Relaxed structures from a DFT study of H on Sb's site in GaAlSb2 (P-4m2)

They can include metastable forms and reference structures, such as a clean host or a free molecule. Learned potentials proposed many of the starting structures, and made any amorphous part.

A periodic cell (Al12Ga12HSb23, charge -1, atomic moments summing to 0.5 μB), relaxed in r2SCAN+rVV10:
48
Lattice="-4.3383 -8.6766 -6.1288 4.3383 -8.6766 6.1288 -8.6766 4.3383 6.1288" pbc="T T T"
H -5.391 -6.939 -4.244
Al -6.592 -6.651 -3.12
Sb -2.165 -13.072 -1.601
Sb -2.151 -8.784 -1.555
Sb -6.432 -4.438 -1.638
Sb -2.125 -4.418 -1.644
Sb -6.511 -8.782 -1.541
Ga -8.654 -4.361 -0.135
Ga -4.269 -4.383 -0.086
Ga -4.328 -8.731 -0.029
Ga 0.513 -15.239 1.135
Sb 0.009 -2.076 1.333
Sb 0.057 -10.962 1.49
Sb -4.328 -10.906 1.506
Sb 0.042 -6.575 1.492
Sb -8.641 -6.511 1.483
Sb -4.297 -6.539 1.463
Sb -8.553 -2.225 1.481
Sb -4.283 -2.207 1.451
Al -10.891 -6.568 2.943
Al -2.13 -10.905 3
Al -2.135 -6.569 3.021
Al -6.461 -6.483 3.001
Al -10.772 -2.323 2.963
Al -6.413 -2.159 3.031
Al -2.085 -2.231 2.966
Al -6.455 -10.906 3.123
Al 2.174 -10.782 3.12
Al 2.183 -6.656 3.097
Sb -6.434 -8.643 4.548
Sb -2.13 -4.387 4.549
Sb -2.155 -8.738 4.569
Sb -6.465 -4.335 4.579
Sb -6.469 0.018 4.579
Sb 2.37 -8.699 4.818
Sb -6.734 -12.877 4.925
Ga -8.651 -8.814 6.014
Ga -4.3 -8.682 6.146
Ga 0.041 -8.692 6.054
Ga -8.65 -4.424 6.096
Ga -4.288 -4.353 6.112
Ga 0.033 -4.385 6.095
Ga -8.662 -0.026 6.092
Ga -4.327 -0.046 6.149
Sb -4.321 -6.496 7.684
Sb -0.114 -6.525 7.669
Sb -4.301 -2.216 7.686
Al -2.227 -6.339 9.347

A periodic cell (Al24Ga24HSb47, charge -1, atomic moments summing to 0.5 μB), relaxed in r2SCAN+rVV10:
96
Lattice="8.6766 0 -12.2576 4.3383 13.0149 -6.1288 8.6766 4.3383 12.2576" pbc="T T T"
Al 10.834 6.504 -15.285
Al 10.846 10.841 -15.317
Sb 15.042 13.224 -14.022
Sb 10.847 8.676 -13.753
Sb 10.81 12.962 -13.704
Ga 13.051 13.015 -12.286
Ga 8.663 8.659 -12.24
Ga 13.031 8.664 -12.232
Ga 8.933 0.32 -11.902
Ga 8.938 4.023 -11.917
Sb 8.702 6.462 -10.735
Sb 13.017 6.484 -10.727
Sb 8.664 10.82 -10.686
Sb 13.032 10.857 -10.731
Sb 17.364 15.218 -10.734
Al 9.909 2.158 -10.063
H 8.145 2.191 -9.482
Al 6.526 6.523 -9.203
Al 10.835 6.479 -9.156
Al 10.863 10.829 -9.177
Al 15.196 10.837 -9.189
Al 6.557 2.175 -8.994
Sb 10.703 4.137 -7.899
Sb 6.478 4.406 -7.586
Sb 6.505 8.67 -7.626
Sb 10.864 8.662 -7.62
Sb 15.193 8.669 -7.64
Sb 6.516 13.006 -7.626
Sb 10.885 12.993 -7.629
Sb 15.2 13.014 -7.645
Ga 12.868 4.278 -6.257
Ga 8.719 4.351 -6.161
Ga 4.326 8.715 -6.107
Ga 8.683 8.697 -6.098
Ga 13.032 8.658 -6.086
Ga 13.051 12.984 -6.092
Ga 17.354 13.019 -6.108
Ga 8.702 13.062 -6.136
Sb 4.348 2.18 -4.599
Sb 8.685 2.18 -4.617
Sb 13.02 6.447 -4.627
Sb 4.33 6.54 -4.566
Sb 8.706 6.511 -4.598
Sb 17.359 10.843 -4.585
Sb 4.349 10.893 -4.581
Sb 8.666 10.879 -4.588
Sb 12.935 15.182 -4.597
Sb 17.333 15.196 -4.585
Sb 13.067 10.81 -4.53
Al 6.537 2.155 -3.053
Al 10.854 2.171 -3.07
Al 6.53 6.509 -3.062
Al 10.877 6.5 -3.056
Al 10.846 10.832 -3.056
Al 15.131 15.175 -3.063
Al 2.189 2.147 -3.048
Al 15.188 6.473 -3.005
Al 15.25 10.759 -2.953
Al 6.491 10.87 -3.015
Sb 2.193 4.317 -1.504
Sb 6.551 4.341 -1.519
Sb 10.908 4.336 -1.505
Sb 6.537 8.674 -1.501
Sb 10.907 8.666 -1.502
Sb 10.79 13.034 -1.547
Sb 15.166 13.005 -1.508
Sb 15.389 4.387 -1.353
Sb 15.382 8.584 -1.353
Ga 8.539 13.11 -0.128
Ga 4.376 4.289 -0.01
Ga 8.725 4.336 -0.001
Ga 13.111 4.348 -0.001
Ga 8.719 8.675 0.01
Ga 13.111 8.669 0.005
Ga 12.966 13.026 -0.007
Ga 17.31 17.328 0.047
Sb 8.637 10.914 1.448
Sb 4.056 2.173 1.542
Sb 8.733 6.509 1.545
Sb 13.014 10.857 1.519
Sb 12.999 15.194 1.531
Sb 13.15 6.51 1.562
Al 6.335 2.172 3.011
Al 10.816 10.888 3.022
Al 6.524 6.5 3.059
Al 10.929 6.508 3.078
Al 15.161 15.18 3.093
Al 10.867 15.263 3.125
Sb 6.455 4.322 4.593
Sb 10.824 4.333 4.619
Sb 10.832 8.709 4.59
Sb 10.84 13.039 4.61
Ga 8.634 4.345 6.128
Ga 8.681 8.664 6.144
Ga 12.98 8.717 6.158
Sb 8.671 6.506 7.677

A periodic cell (Al24Ga24HSb47, charge +2), relaxed in r2SCAN+rVV10:
96
Lattice="8.6766 0 -12.2576 4.3383 13.0149 -6.1288 8.6766 4.3383 12.2576" pbc="T T T"
Sb 10.869 8.674 -13.792
Sb 10.907 13.008 -13.771
Sb 15.12 13.006 -13.763
Ga 13.019 8.686 -12.237
Ga 13.013 12.982 -12.171
Sb 8.712 10.867 -10.77
Sb 17.33 15.186 -10.751
Sb 13.06 6.516 -10.723
Sb 8.696 6.567 -10.701
Sb 13.005 10.821 -10.676
H 8.68 2.182 -9.636
Al 10.896 6.519 -9.185
Al 10.83 10.853 -9.158
Al 15.193 10.851 -9.176
Al 6.857 2.175 -9.123
Al 10.509 2.174 -9.114
Sb 6.536 8.687 -7.662
Sb 15.196 8.676 -7.658
Sb 6.572 13.012 -7.704
Sb 6.574 4.362 -7.647
Sb 10.79 4.358 -7.639
Sb 10.841 8.677 -7.639
Sb 10.822 13.033 -7.628
Sb 15.17 13.023 -7.643
Ga 13.012 4.326 -6.152
Ga 17.35 13.022 -6.15
Ga 8.683 8.669 -6.108
Ga 13.026 8.675 -6.14
Ga 8.673 13.017 -6.078
Ga 13.002 13.026 -6.12
Ga 8.68 4.388 -6.05
Sb 4.363 2.177 -4.616
Sb 8.686 2.181 -4.581
Sb 4.371 6.493 -4.638
Sb 12.991 6.5 -4.628
Sb 4.33 10.787 -4.57
Sb 8.682 10.835 -4.591
Sb 13.005 10.842 -4.621
Sb 17.371 10.844 -4.643
Sb 12.909 15.185 -4.595
Sb 17.317 15.171 -4.607
Sb 8.671 6.539 -4.541
Al 15.2 6.5 -3.147
Al 6.525 10.843 -3.05
Al 10.858 10.834 -3.051
Al 15.193 10.87 -3.122
Al 15.12 15.184 -3.089
Al 19.478 15.187 -3.064
Al 6.516 2.18 -3.046
Al 10.854 2.183 -3.037
Al 6.49 6.514 -3.028
Al 10.858 6.514 -3.035
Sb 2.243 4.331 -1.582
Sb 15.118 4.342 -1.583
Sb 15.128 8.664 -1.584
Sb 15.17 13.013 -1.553
Sb 6.497 4.337 -1.494
Sb 10.851 4.351 -1.492
Sb 6.504 8.684 -1.501
Sb 10.861 8.674 -1.496
Sb 10.821 13.02 -1.545
Ga 17.36 9.118 -0.333
Ga 17.35 13.053 -0.056
Ga 4.342 4.337 0.046
Ga 8.673 4.34 0.022
Ga 13.012 4.34 0.039
Ga 8.684 8.674 0.013
Ga 13.021 8.674 0.036
Ga 8.665 13.028 -0.022
Ga 13.002 13.019 -0.036
Sb 8.777 6.509 1.533
Sb 13.293 6.508 1.548
Sb 8.657 10.859 1.506
Sb 13.018 10.866 1.505
Sb 13.027 15.187 1.481
Sb 4.071 2.171 1.559
Al 6.351 2.169 3.049
Al 11.008 6.513 3.033
Al 10.839 10.854 3.03
Al 10.85 15.156 3.002
Al 15.202 15.157 3.002
Al 6.579 6.515 3.057
Al 15.169 10.857 3.059
Sb 6.49 4.337 4.575
Sb 10.869 4.343 4.563
Sb 10.871 8.681 4.564
Sb 10.835 13.017 4.577
Ga 13.01 16.912 5.799
Ga 8.683 4.323 6.065
Ga 13.022 4.369 6.093
Ga 8.699 8.677 6.091
Ga 13.025 8.66 6.088
Ga 13.014 12.982 6.071
Sb 8.683 6.493 7.585
Al 10.831 6.499 9.123
Al 10.861 10.875 9.138

A periodic cell (Al24Ga24HSb47), relaxed in r2SCAN+rVV10:
96
Lattice="8.6766 0 -12.2576 4.3383 13.0149 -6.1288 8.6766 4.3383 12.2576" pbc="T T T"
Al 10.834 6.507 -15.3
Sb 15.03 13.252 -14.036
Sb 10.852 8.675 -13.764
Sb 10.792 12.961 -13.689
Ga 13.045 13.01 -12.289
Ga 13.026 8.672 -12.232
Ga 9.047 3.938 -11.81
Sb 8.704 6.446 -10.753
Sb 17.307 15.178 -10.784
Sb 13.022 6.49 -10.734
Sb 8.666 10.811 -10.712
Sb 13.027 10.86 -10.735
Al 10.162 2.462 -9.708
H 8.251 2.031 -9.503
Al 6.536 6.515 -9.211
Al 10.838 6.564 -9.181
Al 15.198 10.848 -9.206
Al 10.852 10.884 -9.188
Al 6.634 2.133 -9.013
Sb 10.736 4.314 -7.77
Sb 15.192 8.682 -7.661
Sb 6.578 13.038 -7.673
Sb 15.176 13.014 -7.654
Sb 6.493 4.38 -7.614
Sb 6.511 8.672 -7.637
Sb 10.869 8.724 -7.641
Sb 10.856 13.033 -7.615
Ga 12.945 4.303 -6.217
Ga 8.674 4.378 -6.113
Ga 8.696 8.688 -6.124
Ga 13.031 8.682 -6.117
Ga 13.038 12.985 -6.084
Ga 17.331 13.001 -6.123
Ga 8.704 13.056 -6.057
Sb 4.336 2.171 -4.599
Sb 8.678 2.175 -4.625
Sb 4.329 6.509 -4.582
Sb 8.694 6.534 -4.582
Sb 13.011 6.479 -4.642
Sb 4.319 10.806 -4.558
Sb 8.685 10.846 -4.593
Sb 17.356 10.832 -4.594
Sb 12.946 15.188 -4.609
Sb 17.311 15.165 -4.594
Sb 13.084 10.805 -4.533
Al 6.527 2.178 -3.06
Al 10.835 2.177 -3.063
Al 6.516 6.547 -3.059
Al 10.874 6.525 -3.058
Al 15.186 6.559 -3.063
Al 10.868 10.833 -3.055
Al 15.123 15.168 -3.061
Al 6.521 10.913 -3.038
Al 19.465 15.185 -3.037
Al 15.262 10.731 -2.942
Sb 15.124 4.338 -1.573
Sb 10.809 13.031 -1.556
Sb 2.182 4.351 -1.499
Sb 6.549 4.363 -1.537
Sb 10.875 4.35 -1.517
Sb 6.517 8.719 -1.515
Sb 10.919 8.674 -1.494
Sb 15.172 12.991 -1.524
Sb 15.445 8.565 -1.311
Ga 8.541 13.089 -0.169
Ga 4.381 4.32 -0.034
Ga 8.703 4.348 -0.003
Ga 13.016 4.335 0.047
Ga 8.711 8.683 -0.008
Ga 13.134 8.656 -0.002
Ga 12.985 13.001 -0.016
Ga 17.342 12.975 0.004
Ga 17.286 17.327 0.045
Sb 8.633 10.914 1.427
Sb 8.741 6.518 1.53
Sb 13.023 10.839 1.518
Sb 13.005 15.18 1.502
Sb 4.118 2.217 1.552
Sb 13.185 6.504 1.567
Al 6.381 2.176 3.018
Al 6.533 6.519 3.045
Al 10.81 10.871 2.998
Al 10.817 15.153 3.008
Al 10.94 6.508 3.06
Al 15.165 15.16 3.062
Sb 6.474 4.336 4.568
Sb 10.819 4.334 4.602
Sb 10.832 8.701 4.57
Sb 10.814 13.01 4.59
Ga 13.018 16.987 5.853
Ga 8.636 4.339 6.109
Ga 8.68 8.673 6.12
Ga 12.978 8.691 6.13
Ga 12.991 12.982 6.103
Sb 8.671 6.5 7.642
Al 10.841 6.559 9.184

A periodic cell (Al24Ga24HSb47, charge -2), relaxed in r2SCAN+rVV10:
96
Lattice="8.6766 0 -12.2576 4.3383 13.0149 -6.1288 8.6766 4.3383 12.2576" pbc="T T T"
Al 10.975 10.81 -15.392
Sb 10.83 8.701 -13.77
Sb 10.839 12.944 -13.773
Sb 15.222 12.929 -13.772
Ga 13.023 8.662 -12.277
Ga 13.033 13.013 -12.279
Ga 8.663 8.687 -12.214
Ga 8.683 13 -12.232
Ga 9.124 2.298 -10.951
Sb 8.666 6.442 -10.786
Sb 13.016 6.499 -10.737
Sb 13.025 10.835 -10.749
Sb 8.609 10.868 -10.656
Sb 17.391 15.197 -10.704
H 7.603 1.787 -10.274
Al 10.912 2.017 -9.25
Al 10.825 6.469 -9.222
Al 6.526 6.555 -9.203
Al 10.847 10.834 -9.211
Al 15.192 10.846 -9.194
Al 6.458 11.045 -9.015
Sb 6.545 4.327 -7.718
Sb 10.848 4.255 -7.732
Sb 10.829 8.651 -7.674
Sb 10.854 12.998 -7.664
Sb 15.209 13.021 -7.655
Sb 6.487 8.736 -7.643
Sb 15.194 8.678 -7.644
Sb 6.245 13.172 -7.355
Ga 8.706 4.322 -6.167
Ga 12.992 4.314 -6.154
Ga 8.62 13.035 -6.216
Ga 4.369 4.336 -6.145
Ga 8.665 8.714 -6.129
Ga 13 8.663 -6.143
Ga 13.026 13.014 -6.148
Ga 17.387 13.046 -6.126
Ga 4.354 8.817 -6.032
Sb 4.363 11.128 -4.747
Sb 4.336 2.173 -4.609
Sb 8.687 2.164 -4.622
Sb 4.359 6.54 -4.645
Sb 8.68 6.503 -4.641
Sb 13.014 6.489 -4.63
Sb 13.009 10.847 -4.621
Sb 8.66 10.886 -4.608
Sb 17.361 10.87 -4.601
Sb 13.066 15.177 -4.607
Sb 17.404 15.217 -4.604
Al 6.514 2.15 -3.08
Al 10.854 2.174 -3.079
Al 2.201 6.538 -3.077
Al 6.513 6.478 -3.08
Al 10.844 6.499 -3.087
Al 6.417 10.788 -3.127
Al 10.833 10.861 -3.073
Al 15.176 10.864 -3.068
Al 10.908 15.193 -3.053
Al 15.239 15.192 -3.067
Al 2.202 2.111 -3.002
Al 15.148 6.387 -3.026
Sb 2.178 4.369 -1.576
Sb 15.153 8.66 -1.596
Sb 6.505 4.315 -1.526
Sb 10.853 4.337 -1.532
Sb 6.524 8.651 -1.539
Sb 10.849 8.679 -1.538
Sb 10.869 13.025 -1.501
Sb 15.18 13.031 -1.503
Sb 15.446 4.409 -1.296
Ga 13.102 4.325 -0.109
Ga 17.32 8.573 -0.09
Ga 4.319 4.324 -0.006
Ga 8.686 4.33 -0.012
Ga 8.682 8.666 -0.003
Ga 13.03 8.691 -0.012
Ga 8.694 13.02 0.03
Ga 13.025 13.067 0.057
Sb 4.434 2.148 1.516
Sb 8.669 6.496 1.528
Sb 12.953 6.486 1.474
Sb 8.699 10.835 1.536
Sb 13.017 10.858 1.532
Sb 13.009 15.233 1.606
Al 15.046 6.422 3.083
Al 6.501 6.503 3.074
Al 10.834 6.514 3.075
Al 10.859 10.884 3.099
Al 10.845 15.351 3.185
Sb 6.528 4.34 4.626
Sb 10.848 4.342 4.622
Sb 10.849 8.689 4.617
Sb 10.887 13.075 4.618
Ga 8.688 4.362 6.177
Ga 8.682 8.671 6.165
Sb 8.682 6.522 7.71

A periodic cell (Al24Ga24HSb47, charge +1, atomic moments summing to 0.4 μB), relaxed in r2SCAN+rVV10:
96
Lattice="8.6766 0 -12.2576 4.3383 13.0149 -6.1288 8.6766 4.3383 12.2576" pbc="T T T"
Sb 10.854 8.664 -13.775
Sb 10.899 12.991 -13.769
Sb 15.111 12.993 -13.756
Ga 8.667 0.128 -12.185
Ga 13.006 8.681 -12.222
Ga 13.002 12.982 -12.166
Sb 8.683 6.532 -10.696
Sb 13.046 6.509 -10.708
Sb 12.995 10.822 -10.661
Sb 8.68 10.855 -10.738
Sb 17.337 15.187 -10.716
H 8.666 2.224 -9.521
Al 10.877 6.51 -9.17
Al 15.183 10.847 -9.159
Al 6.855 2.165 -9.114
Al 10.476 2.162 -9.106
Al 10.813 10.846 -9.146
Sb 10.783 4.347 -7.627
Sb 6.547 4.352 -7.635
Sb 6.513 8.682 -7.644
Sb 10.818 8.671 -7.621
Sb 15.185 8.67 -7.637
Sb 6.478 12.998 -7.643
Sb 10.809 13.021 -7.608
Sb 15.166 13.02 -7.625
Ga 12.996 4.316 -6.134
Ga 8.658 8.675 -6.087
Ga 13.007 8.664 -6.123
Ga 8.623 13.021 -6.102
Ga 12.993 13.02 -6.104
Ga 17.347 13.028 -6.122
Ga 8.662 4.385 -6.049
Sb 4.352 2.163 -4.606
Sb 8.671 2.18 -4.568
Sb 4.355 6.502 -4.616
Sb 12.976 6.49 -4.611
Sb 8.653 10.848 -4.576
Sb 12.99 10.833 -4.602
Sb 17.357 10.84 -4.624
Sb 4.325 10.874 -4.62
Sb 12.906 15.181 -4.575
Sb 17.324 15.185 -4.587
Sb 8.653 6.532 -4.528
Al 15.168 6.45 -3.104
Al 6.471 10.828 -3.053
Al 15.182 10.856 -3.098
Al 15.125 15.182 -3.072
Al 19.519 15.167 -3.071
Al 6.502 2.166 -3.029
Al 10.843 2.18 -3.026
Al 6.473 6.503 -3.006
Al 10.84 6.502 -3.021
Al 10.832 10.828 -3.042
Sb 2.227 4.307 -1.57
Sb 15.117 8.645 -1.574
Sb 6.483 4.325 -1.472
Sb 10.849 4.342 -1.473
Sb 15.195 4.328 -1.514
Sb 6.495 8.679 -1.483
Sb 10.853 8.667 -1.483
Sb 10.806 13.012 -1.526
Sb 15.159 13.007 -1.535
Ga 17.348 9.029 -0.292
Ga 8.669 4.337 0.035
Ga 13.044 4.343 0.019
Ga 8.676 8.671 0.03
Ga 8.646 13.037 -0.001
Ga 12.988 13.015 -0.015
Ga 17.34 13.041 -0.033
Ga 4.32 4.323 0.065
Ga 13.017 8.666 0.052
Sb 8.651 10.859 1.523
Sb 13.003 10.858 1.525
Sb 13.011 15.179 1.505
Sb 4.053 2.156 1.576
Sb 8.765 6.505 1.554
Sb 13.282 6.498 1.564
Al 6.338 2.16 3.061
Al 6.563 6.507 3.078
Al 11.001 6.505 3.053
Al 10.829 10.857 3.061
Al 15.16 10.852 3.076
Al 10.855 15.18 3.06
Al 15.17 15.177 3.053
Sb 6.482 4.327 4.596
Sb 10.854 4.339 4.59
Sb 10.86 8.674 4.586
Sb 10.838 13.019 4.61
Ga 8.669 4.327 6.103
Ga 13.023 4.349 6.107
Ga 8.689 8.666 6.116
Ga 13.013 8.66 6.12
Ga 13.01 13.027 6.123
Sb 8.666 6.495 7.629
Al 10.836 6.448 9.16
Al 10.848 10.857 9.164

A periodic cell (Al12Ga12HSb23, charge +2), relaxed in r2SCAN+rVV10 with forces of up to 0.11 eV/Å left:
48
Lattice="-4.3383 -8.6766 -6.1288 4.3383 -8.6766 6.1288 -8.6766 4.3383 6.1288" pbc="T T T"
H -3.771 -6.477 -4.089
Al -2.397 -6.488 -3.185
Al -6.846 -6.513 -2.814
Sb -2.219 -13.016 -1.577
Sb -2.194 -8.637 -1.595
Sb -2.189 -4.353 -1.58
Sb -6.472 -8.737 -1.496
Sb -6.479 -4.29 -1.489
Ga -4.367 -12.965 -0.026
Ga -4.286 -8.668 0.004
Ga -8.663 -4.333 0.044
Ga -4.291 -4.346 0.007
Sb -4.344 -10.836 1.507
Sb -0.001 -10.793 1.549
Sb -8.673 -6.531 1.494
Sb -4.332 -6.51 1.512
Sb -0.021 -6.514 1.496
Sb -8.787 -2.167 1.545
Sb -4.404 -2.195 1.53
Sb -0.023 -2.219 1.539
Al -6.54 -10.839 3.005
Al -10.83 -6.473 3.031
Al -6.509 -6.494 3.033
Al -2.226 -2.173 3.033
Al -2.197 -10.84 3.054
Al -2.172 -6.51 3.054
Al -6.589 -2.176 3.058
Sb -6.431 -13 4.552
Sb -6.433 -8.691 4.564
Sb -2.176 -8.679 4.585
Sb 2.095 -8.657 4.556
Sb -6.514 -4.347 4.579
Sb -2.173 -4.334 4.565
Sb -6.513 0.001 4.57
Ga -8.66 -8.294 5.839
Ga -8.67 3.939 5.805
Ga -0.036 -8.745 6.126
Ga -4.339 -4.353 6.081
Ga -8.701 -4.305 6.052
Ga -8.695 -0.036 6.062
Ga -4.361 -0.006 6.102
Ga -4.306 -8.696 6.152
Sb 0.012 -6.51 7.547
Sb -4.312 -6.503 7.613
Sb -4.347 -2.187 7.592
Al -6.502 -2.162 9.12
Al -6.466 -6.521 9.165
Al -2.145 -6.524 9.156

A periodic cell (Al24Ga24HSb47, charge +2), relaxed in r2SCAN+rVV10:
96
Lattice="8.6766 0 -12.2576 4.3383 13.0149 -6.1288 8.6766 4.3383 12.2576" pbc="T T T"
Sb 10.858 8.676 -13.767
Sb 15.162 13.06 -13.813
Sb 10.888 12.965 -13.74
Ga 13.026 8.688 -12.24
Ga 13.068 13.021 -12.216
Sb 13.034 6.524 -10.724
Sb 8.691 6.569 -10.687
Sb 8.689 10.859 -10.731
Sb 13.02 10.852 -10.716
Sb 17.344 15.192 -10.742
H 9.273 2.195 -10.185
Al 10.648 2.18 -9.284
Al 10.887 6.505 -9.167
Al 10.855 10.846 -9.181
Al 15.192 10.847 -9.189
Al 15.194 15.176 -9.182
Sb 10.831 4.314 -7.68
Sb 15.185 8.681 -7.654
Sb 6.578 13.034 -7.657
Sb 6.541 4.389 -7.607
Sb 6.52 8.681 -7.641
Sb 10.846 8.682 -7.643
Sb 10.85 13.015 -7.641
Sb 15.176 13.012 -7.645
Ga 13.002 4.323 -6.155
Ga 8.73 4.344 -6.091
Ga 8.688 8.674 -6.115
Ga 13.022 8.677 -6.133
Ga 8.721 13.023 -6.076
Ga 13.018 13.016 -6.117
Ga 17.342 13.004 -6.138
Sb 4.35 2.18 -4.598
Sb 8.679 2.18 -4.582
Sb 4.346 6.505 -4.594
Sb 8.682 6.519 -4.585
Sb 13.001 6.502 -4.627
Sb 8.684 10.843 -4.593
Sb 13.013 10.843 -4.604
Sb 17.361 10.844 -4.611
Sb 12.969 15.188 -4.6
Sb 17.316 15.163 -4.6
Sb 4.341 10.8 -4.546
Al 6.515 6.511 -3.05
Al 10.857 6.508 -3.058
Al 15.191 6.501 -3.126
Al 10.854 10.849 -3.057
Al 15.19 10.861 -3.084
Al 19.517 10.859 -3.071
Al 15.14 15.182 -3.067
Al 19.475 15.167 -3.072
Al 6.514 2.17 -3.044
Al 6.54 10.856 -3.034
Sb 2.239 4.316 -1.528
Sb 6.514 4.344 -1.513
Sb 10.832 4.338 -1.523
Sb 15.126 4.353 -1.545
Sb 6.504 8.68 -1.514
Sb 10.83 8.68 -1.523
Sb 15.13 8.652 -1.542
Sb 10.829 13.023 -1.53
Sb 15.164 13.015 -1.525
Ga 17.359 9.055 -0.252
Ga 4.383 4.338 0.05
Ga 8.675 4.337 0.013
Ga 12.977 4.292 0.009
Ga 8.671 8.685 0.009
Ga 12.976 8.734 0.008
Ga 8.657 13.037 -0.03
Ga 12.992 13.03 -0.014
Ga 17.341 13.055 -0.034
Sb 8.692 6.517 1.52
Sb 13.027 6.516 1.466
Sb 8.66 10.874 1.503
Sb 12.996 10.883 1.528
Sb 13.022 15.197 1.513
Sb 4.248 2.179 1.556
Al 10.846 15.162 3.031
Al 6.453 2.171 3.065
Al 6.53 6.51 3.071
Al 10.854 6.51 3.065
Al 10.821 10.858 3.052
Al 15.155 10.862 3.055
Al 15.185 15.17 3.052
Al 14.884 6.509 3.317
Sb 6.498 4.34 4.598
Sb 10.846 4.341 4.595
Sb 10.841 8.687 4.588
Sb 10.836 13.023 4.606
Ga 13.018 16.968 5.868
Ga 8.669 4.333 6.104
Ga 12.992 4.351 6.135
Ga 8.675 8.685 6.108
Ga 12.981 8.678 6.136
Ga 13.008 12.987 6.109
Sb 8.678 6.512 7.614
Al 10.824 6.505 9.153

A periodic cell (Al24Ga24HSb47, charge +2), relaxed in r2SCAN+rVV10 with forces of up to 0.15 eV/Å left:
96
Lattice="8.6766 0 -12.2576 4.3383 13.0149 -6.1288 8.6766 4.3383 12.2576" pbc="T T T"
Sb 10.856 8.675 -13.769
Sb 15.164 13.054 -13.8
Sb 10.894 12.966 -13.745
Ga 13.021 8.685 -12.239
Ga 13.063 13.016 -12.21
Sb 13.035 6.522 -10.724
Sb 8.693 6.572 -10.688
Sb 13.017 10.848 -10.71
Sb 8.694 10.859 -10.734
Sb 17.345 15.192 -10.741
H 9.228 2.179 -10.103
Al 10.621 2.174 -9.262
Al 10.889 6.502 -9.165
Al 10.852 10.844 -9.175
Al 15.192 10.846 -9.186
Al 15.196 15.177 -9.178
Sb 10.829 4.314 -7.67
Sb 15.189 8.679 -7.652
Sb 6.576 13.032 -7.666
Sb 6.545 4.391 -7.612
Sb 6.521 8.683 -7.643
Sb 10.843 8.678 -7.639
Sb 10.843 13.015 -7.636
Sb 15.179 13.012 -7.641
Ga 13.006 4.326 -6.151
Ga 8.723 4.347 -6.085
Ga 8.684 8.673 -6.112
Ga 13.023 8.677 -6.132
Ga 8.708 13.022 -6.076
Ga 13.017 13.018 -6.117
Ga 17.348 13.008 -6.138
Sb 4.355 2.179 -4.599
Sb 8.681 2.179 -4.579
Sb 4.352 6.502 -4.595
Sb 8.678 6.52 -4.578
Sb 13 6.504 -4.623
Sb 8.684 10.843 -4.592
Sb 13.01 10.843 -4.606
Sb 17.363 10.845 -4.615
Sb 12.958 15.188 -4.597
Sb 17.315 15.166 -4.598
Sb 4.345 10.8 -4.543
Al 10.856 6.508 -3.054
Al 15.195 6.502 -3.13
Al 10.853 10.848 -3.055
Al 15.189 10.864 -3.092
Al 19.519 10.861 -3.077
Al 15.135 15.183 -3.068
Al 19.475 15.165 -3.072
Al 6.516 2.168 -3.04
Al 6.512 6.507 -3.04
Al 6.544 10.855 -3.028
Sb 15.126 4.353 -1.55
Sb 15.132 8.656 -1.551
Sb 2.235 4.317 -1.537
Sb 6.508 4.339 -1.506
Sb 10.833 4.34 -1.517
Sb 6.503 8.68 -1.508
Sb 10.836 8.68 -1.518
Sb 10.831 13.024 -1.529
Sb 15.166 13.014 -1.53
Ga 17.357 9.067 -0.262
Ga 4.37 4.335 0.049
Ga 8.674 4.336 0.017
Ga 12.982 4.295 0.011
Ga 8.675 8.683 0.012
Ga 12.987 8.73 0.009
Ga 8.663 13.031 -0.022
Ga 12.997 13.03 -0.016
Ga 17.339 13.056 -0.037
Sb 8.7 6.516 1.524
Sb 13.047 6.517 1.47
Sb 8.664 10.871 1.509
Sb 13 10.883 1.525
Sb 13.024 15.196 1.511
Sb 4.215 2.177 1.558
Al 10.848 15.16 3.029
Al 15.188 15.168 3.045
Al 6.433 2.17 3.061
Al 6.533 6.509 3.072
Al 10.867 6.51 3.066
Al 10.828 10.859 3.054
Al 15.157 10.866 3.053
Al 14.93 6.511 3.3
Sb 6.501 4.338 4.599
Sb 10.855 4.34 4.594
Sb 10.85 8.687 4.589
Sb 10.841 13.024 4.607
Ga 13.017 16.955 5.855
Ga 8.677 4.331 6.102
Ga 13.002 4.352 6.13
Ga 8.682 8.684 6.108
Ga 12.99 8.675 6.133
Ga 13.013 12.987 6.112
Sb 8.681 6.51 7.611
Al 10.825 6.505 9.147

A periodic cell (Al12Ga12HSb23, charge +2), relaxed in r2SCAN+rVV10 with forces of up to 0.15 eV/Å left:
48
Lattice="-4.3383 -8.6766 -6.1288 4.3383 -8.6766 6.1288 -8.6766 4.3383 6.1288" pbc="T T T"
H -5.082 -7.104 -4.495
Al -6.3 -6.683 -3.328
Sb -6.396 -4.461 -1.717
Sb -6.491 -8.676 -1.576
Sb -2.197 -12.969 -1.529
Sb -2.171 -8.686 -1.478
Sb -2.158 -4.255 -1.51
Ga -8.586 -4.4 -0.135
Ga -4.364 -12.983 0.026
Ga -8.649 -8.633 -0.024
Ga -4.381 -8.646 0.014
Ga -4.363 -4.334 -0.025
Ga -0.124 -0.017 0.081
Sb -8.584 -2.184 1.395
Sb -4.33 -10.819 1.521
Sb -8.633 -6.476 1.49
Sb -4.31 -6.481 1.505
Sb 0.028 -6.428 1.543
Sb -4.325 -2.152 1.483
Sb 0.053 -10.735 1.602
Sb -0.01 -2.147 1.606
Al -10.786 -6.451 3.034
Al -6.475 -6.434 3.037
Al -2.174 -10.861 3.059
Al -6.505 -10.808 3.058
Al -2.156 -6.514 3.058
Al -2.205 -2.206 3.099
Al -6.469 -2.118 3.053
Al -10.379 -2.15 3.307
Sb -2.18 -8.689 4.582
Sb -6.421 -8.625 4.582
Sb 2.116 -8.577 4.634
Sb -2.165 -4.366 4.606
Sb -6.477 -4.286 4.588
Sb -6.479 0.057 4.589
Sb -6.563 -12.893 4.702
Ga -8.639 -8.2 5.859
Ga -0.066 -8.631 6.147
Ga -4.321 -4.299 6.125
Ga -8.62 -4.24 6.125
Ga -8.631 0.063 6.121
Ga -4.293 -8.594 6.159
Sb -4.299 -2.124 7.618
Sb 0.037 -6.468 7.668
Sb -4.271 -6.439 7.668
Al -6.405 -6.433 9.216
Al -6.445 -2.111 9.165
Al -2.136 -6.413 9.259
